Computed values

Formula	Symmetry	Theory	Calculated band gap [eV]
Ga<sub>2</sub>SiO<sub>5</sub>	Pnnm, No. 58	hybrid DFT (HSE06)	4.51
MoFe3B4	Pmmn	DFT (r2SCAN)	0.00
Cd2In8SnSe3S13	R3m	hybrid DFT (HSE06)	1.08
ThV2O7	Pmmn	r²SCAN+U	3.29